First-principles data

r²SCAN predicts that CaLu2Ag2S5 (Cm) has an incompressibility of 67 GPa. r²SCAN gives NaMnSi (P4/nmm) a volumetric mass density of 2.92 g/cm^3, a cohesion energy of 3.08 eV per atom and a DOS at E_F of 0.365 per eV per atom. r²SCAN gives orthorhombic Sn₂Rh (No. 64) a shear elastic modulus of 53 GPa and a Young's modulus E of 138 GPa. GGA-PBE gives tetragonal Mn₂Ge₂P (No. 116) a volumetric mass density of 7.13 g/cm^3, a decomposition energy ΔE_d (compound minus competing phases) of 144 meV per atom, a cohesion energy of 3.92 eV per atom and a DOS at E_F of 0.60 per eV per atom. r2SCAN+U predicts that Ca14Fe4O19 (C2/m) has a calculated minimum direct band gap of 0.66 eV. r²SCAN predicts that tetragonal ordered Rb₀.₅K₁.₅O (No. 132) has a high-frequency dielectric constant ε_∞ (r2SCAN) of 3.02. r2SCAN+U gives orthorhombic MnB₂O₄ (No. 40) a maximum atomic magnetic moment μ_max of 4.27 Bohr magnetons, a volume magnetization μ_0M of 0.00 T and a FM stabilisation energy against the most favourable competing order of -7 meV per magnetic atom. GGA-PBE gives hexagonal Zn₂Ni₃Sm (No. 191) a shear elastic modulus of 59 GPa and a Young's modulus E of 151 GPa. r²SCAN gives orthorhombic AuCsF₄ (No. 71) a net spin moment of 0.00 Bohr magnetons per atom. r2SCAN+rVV10 gives rhombohedral TiOSe (No. 166) a net spin moment of 0.00 Bohr magnetons per atom. r2SCAN+D4 predicts that Li4SbS2I3 (P21) has a volumetric mass density of 3.89 g/cm^3 and a decomposition energy ΔE_d (compound minus competing phases) of 40 meV per atom. GGA-PBE gives hexagonal Os₃CeB₂ (No. 191) a volumetric mass density of 14.92 g/cm^3, a decomposition energy ΔE_d (compound minus competing phases) of 28 meV per atom, a cohesion energy of 7.38 eV per atom and a DOS at E_F of 0.73 per eV per atom.